{"formula": "Ba2Ca3Bi2O2", "sg": "P-4m2", "xc": "LDA", "maximum phonon frequency at Γ (simulation cell) [cm-1]": 435.7}
{"formula": "ThNCl", "sg": "R-3m", "xc": "PBEsol", "maximum phonon frequency at Γ (simulation cell) [cm-1]": 594.1}
{"formula": "PbSe", "sg": "No. 139", "xc": "r2SCAN+rVV10", "maximum phonon frequency at Γ (simulation cell) [cm-1]": 134.5}
{"formula": "Cu3Au2Sn", "sg": "C2/m", "xc": "r2SCAN", "remark": "doubtful: the cells may differ in a second way, such as a distortion that only some of them made, so their differences needn't come from the stated change", "maximum phonon frequency at Γ (simulation cell) [cm-1]": 188.7}
{"formula": "Ag4Br3I", "sg": "Pm-3m", "xc": "r2SCAN", "maximum phonon frequency at Γ (simulation cell) [cm-1]": 124.6}
{"formula": "PtCu3", "sg": "No. 221", "xc": "MACE-MPA-0 (machine-learned potential)", "maximum phonon frequency at Γ (simulation cell) [cm-1]": 228.4}
{"formula": "HfGe", "sg": "No. 62", "xc": "PET-OMat-S (machine-learned potential)", "maximum phonon frequency at Γ (simulation cell) [cm-1]": 228.8}
{"formula": "BaMg2Se3", "sg": "No. 71", "xc": "HSE06", "maximum phonon frequency at Γ (simulation cell) [cm-1]": 288.8}
{"formula": "CuAgO", "sg": "No. 63", "xc": "r2SCAN", "maximum phonon frequency at Γ (simulation cell) [cm-1]": 646.6}
{"formula": "PbSnSeS", "sg": "C2/m", "xc": "LDA", "maximum phonon frequency at Γ (simulation cell) [cm-1]": 202.7}
{"formula": "TePCl", "sg": "No. 156", "xc": "HSE06+D3", "maximum phonon frequency at Γ (simulation cell) [cm-1]": 370.6}
{"formula": "ZnGaAlO4", "sg": "No. 82", "xc": "HISS", "maximum phonon frequency at Γ (simulation cell) [cm-1]": 782.2}
{"formula": "Ca4Pt", "sg": "No. 221", "xc": "MACE-MPA-0 (machine-learned potential)", "maximum phonon frequency at Γ (simulation cell) [cm-1]": 230.6}
{"formula": "ordered In0.25Al0.75As", "sg": "No. 121", "xc": "LDA", "maximum phonon frequency at Γ (simulation cell) [cm-1]": 375.2}
{"formula": "B2 YAu", "sg": "No. 221", "xc": "PBEsol", "maximum phonon frequency at Γ (simulation cell) [cm-1]": 160.9, "Poisson's ratio ν_H in the Hill approximation": 0.342, "polycrystalline longitudinal sound velocity [km s⁻¹]": 3.650, "polycrystalline shear wave velocity [km s⁻¹]": 1.790, "elastic-constant Debye temperature T_D [K]": 212.6}
{"formula": "La3LuS4TeSe", "sg": "No. 1", "xc": "r2SCAN", "maximum phonon frequency at Γ (simulation cell) [cm-1]": 304.8, "mixing energy relative to Lu4S4TeSe and La4S4TeSe in the C2/m structure [meV/atom]": 22.66}
{"formula": "Sr2TiSnO6", "sg": "I4/m", "xc": "PBEsol+U+D3(BJ)-ATM", "maximum phonon frequency at Γ (simulation cell) [cm-1]": 801.0}
{"formula": "CdHgZn2Se4", "sg": "No. 8", "xc": "HSE06", "maximum phonon frequency at Γ (simulation cell) [cm-1]": 204.8}
{"formula": "ordered KI1.5Br0.5", "sg": "No. 12", "xc": "HSE06", "maximum phonon frequency at Γ (simulation cell) [cm-1]": 166.2}
{"formula": "AgAuInAlS2Se2", "sg": "C2", "xc": "PBEsol", "maximum phonon frequency at Γ (simulation cell) [cm-1]": 392.5}
{"formula": "Sn3TeSe5", "sg": "R3", "xc": "rVV10", "maximum phonon frequency at Γ (simulation cell) [cm-1]": 206.2, "mixing energy relative to SnSe2 and SnTe2 in the P-3m1 structure [meV/atom]": 15.45}
{"formula": "ordered Mg0.5Hg0.5Te", "sg": "No. 115", "xc": "r2SCAN", "maximum phonon frequency at Γ (simulation cell) [cm-1]": 253.2, "mixing energy relative to HgTe and MgTe in the F-43m structure [meV/atom]": 13.22}
{"formula": "Cs2Pt3Se4", "sg": "No. 69", "xc": "SevenNet-l3i5 (machine-learned potential)", "maximum phonon frequency at Γ (simulation cell) [cm-1]": 261.5}
{"formula": "Ti2Rh3Au", "sg": "P2/m", "xc": "PET-OMat-S (machine-learned potential)", "maximum phonon frequency at Γ (simulation cell) [cm-1]": 271.7}
{"formula": "MnO", "sg": "No. 36", "xc": "PBEsol", "maximum phonon frequency at Γ (simulation cell) [cm-1]": 496.8}
{"formula": "In2SbAlP3As", "sg": "Pm", "xc": "PET-MAD-S 1.6 (machine-learned potential)", "maximum phonon frequency at Γ (simulation cell) [cm-1]": 437.1}
{"formula": "rhombohedral NiF3", "sg": "No. 167", "xc": "PET-OMat-S (machine-learned potential)", "remark": "doubtful: the cell's symmetry or starting geometry may have kept it from a lower structure", "maximum phonon frequency at Γ (simulation cell) [cm-1]": 509.8}
{"formula": "TaIrCoAl", "sg": "No. 160", "case": "biaxially strained by -3% in the (110) plane, cell otherwise fixed", "xc": "r2SCAN", "maximum phonon frequency at Γ (simulation cell) [cm-1]": 354.9, "max. atomic spin moment m_s [Bohr magnetons]": 1.591, "strain energy per atom [meV/atom]": 47.91, "average of the two in-plane principal stresses (tension taken as positive) [GPa]": -19.25}
{"formula": "GaIn2B2N5", "sg": "No. 8", "xc": "r2SCAN", "maximum phonon frequency at Γ (simulation cell) [cm-1]": 938.7}
{"formula": "HfGe5N8", "sg": "No. 82", "xc": "PBEsol", "maximum phonon frequency at Γ (simulation cell) [cm-1]": 857.2}
{"formula": "AgHg2BSe2S2", "sg": "Pmn21", "xc": "PET-MAD-S 1.6 (machine-learned potential)", "maximum phonon frequency at Γ (simulation cell) [cm-1]": 617.7, "mixing energy relative to AgHg2BS4 and AgHg2BSe4 in the Pmn21 structure [meV/atom]": -6.458}
{"formula": "InSbTe2", "sg": "No. 8", "xc": "r2SCAN", "maximum phonon frequency at Γ (simulation cell) [cm-1]": 148.8}